Computed values

formula & symmetry & system & method & remark & density of states within about 0.4 eV of the Fermi energy [states/eV per atom] \\
\hline
ScNi4Cu & F-43m & neutral Cu-on-Sc antisite, 24-atom cell & optB88-vdW & - & 0.959 \\
D022 vanadium trialuminide & - & point defect Ag_V, 1 in 9 & r2SCAN meta-GGA & - & 0.271 \\
WNb3Si2C6 & P3m1 & point defect Hf_Nb (site 1 of 3), 1 in 9 & SOGGA & doubtful: the average over energy may be far from the value at the Fermi level itself, and can even change the other way & 0.431 \\
NiRuY2 & Fm-3m & - & HSE06 hybrid DFT & - & 0.406 \\
Al5Mo & P6322 & point defect Na_Al (site 1 of 3), 1 in 40 & HSE06 hybrid DFT & - & 0.158 \\
Al2Ga2Rh3 & R-3m & point defect Pb_Al, 1 in 8 & HSE06 hybrid DFT & - & 0.333 \\
A15 niobium-germanium & - & point defect Mg_Nb, 8.33% Mg & HSE06 hybrid DFT & - & 0.608 \\
TaWMo6 & P4/mmm & - & r²SCAN+SOC & - & 0.458 \\
GaZn3Sr4 & Pmm2 & point defect V_Sr^{×} (next to 2 Ga and 5 Zn), 32-atom cell & BEEF-vdW & - & 0.813 \\
HfNi2Ge2 & I4/mmm & point defect Cu_Ni, 25% Cu & HSE06 hybrid DFT & - & 0.316 \\
Al5FeHf & P4/mmm & point defect Co_Fe, 1 in 4 & rev-vdW-DF2 & - & 0.384 \\
Fr3As & P63/mmc & point defect O_i^{×}, 24-atom cell & TASK & - & 1.180 \\